Calculated properties

formula & symmetry & case & method & remark & result \\
\hline
tetragonal Ba1 Bi1 Ca2 Pb1 S1 Sb1 & I4mm, no. 107 & - & DFT-r2SCAN & doubtful: the cell and its end members may not have kept one structure & ΔE$_{mix}$ vs. I4mm Ba$_{2}$Ca$_{2}$SbBiS and I4mm Pb$_{2}$Ca$_{2}$SbBiS -16.86 meV per atom \\
tetragonal Ge1 Hf1 V1 & P4/nmm, no. 129 & (100) face, 11.0 Å film & vdW-DF3-opt1 & - & electron work function 4.33 eV \\
Mg5In4Al & P4/mmm & (101) surface, 9.4 Å film & PET-OMat-S (machine-learned potential) & - & surface energy σ 0.59 J m⁻² \\
In5P4As & C2/m & neutral In vacancy (site 1 of 3), 30-atom cell & DFT (LDA) & - & N(E) within ~0.4 eV of E$_{F}$ 0.543 states/eV per atom \\
orthorhombic Cs3 K2 Rb1 S6 & Imm2, no. 44 & - & optB88-vdW & - & electron effective mass m* 0.67 m_e \\
LiCuIn2Se4 & I-42m & Ge substituting for In, 1 in 8 & vdW-DF2 & doubtful: it includes the strain energy of another functional's geometry & energy of substitution 1.04 eV \\
rhombohedral Rh4 Sc2 Sn1 Zn1 & R$\bar{3}$m, no. 166 & - & N12 & - & N(E) within ~0.4 eV of E$_{F}$ 0.345 states/eV per atom \\
LiTaO3 & Cmcm & Mo substituting for Ta, 1 in 6 & WC & - & cell spin magnetic moment 1 μB; largest local magnetic moment (spin contribution) 0.772 μB \\
Ti2V2GeSi & P4mm & Zr substituting for V, 1 in 8 & DFT-PBEsol & - & N(E) within ~0.4 eV of E$_{F}$ 0.632 states/eV per atom \\
SrZnO2 & P3121 & P substituting for O, 1 in 18 & DD-RSH-CAM & - & calculated E$_{gap}$ (HOMO-LUMO) 2.811 eV; cell spin magnetic moment 1 μB; largest local magnetic moment (spin contribution) 0.400 μB \\
trigonal Ag1 Pd2 S3 & P$\bar{3}$m1, no. 164 & selenium substituting for sulfur, 1 in 18 & DFT-PBEsol & - & energy of substitution 0.10 eV \\
CoCu3 & C2/m & (010) surface, 7.4 Å film & DFT-HSE06 & - & net spin moment 0.50 Bohr magnetons per atom \\
orthorhombic Al1 Ga1 N1 P1 & Pmc2$_{1}$, no. 26 & (110) face, 9.1 Å film & DFT-PBEsol & - & E$_{vac}$ − E$_{CBM}$ 3.92 eV \\
tetragonal Al3 Mo4 & I4/mmm, no. 139 & iron substituting for molybdenum (next to 6 Al and 8 Mo), 1 in 20 & DFT-r2SCAN & - & unit-cell parameter a 3.204 Å; c-axis length 20.59 Å; mean dopant–neighbour distance over the 14 closest atoms 2.843 Å; change in cell volume per atom -1.284 % \\
La4PdPt3Ge4N4 & I-42m & - & PET-OMat-S (machine-learned potential) & - & cell volume per atom 17.8 Å³ per atom \\
trigonal Ag1 Co3 Cu2 & P3m1, no. 156 & (11$\bar{2}$0) face, 5.1 Å film & DFT-HSE06 & - & calculated bandgap 0.00 eV \\